[r2SCAN+rVV10] PtK₂CsO₂ (space group #58): other spins edge below the valence band top = 0.26 eV, other spins edge above the conduction band bottom = 1.19 eV
[r2SCAN+rVV10] C₃₄H₂₈Cl₄Cu₂N₂O₈ (space group #2): electrons per atom (filled shells, C 2p) = 2.7, band centre from the valence band top (filled shells, C 2p) = -5.33 eV, electrons per atom (filled shells, O 2p) = 4.7, band centre from the valence band top (filled shells, O 2p) = -4.32 eV, electrons per atom (filled shells, Cl 3p) = 5.0, band centre from the valence band top (filled shells, Cl 3p) = -3.73 eV
[DFT (r2SCAN)] Cu₂AsS₄ (space group #121): mean interband ε2 from 800 to 2500 nm = 3.9
[DFT (r2SCAN)] La8Ir5Ag (space group I-4): mean Bader basin volume (La) = 22.9 Å³, mean Bader basin volume (Ir) = 32.1 Å³, mean Bader basin volume (Ag) = 30.3 Å³